* monoclinic HfO2, substitutional F on the O site, crystallographic site 4e, x/a = 0.43, y/b = 0.17, z/c = 0.66: DD-RSH-CAM emission width at 300 K (hole capture at charge 0) 0.67 eV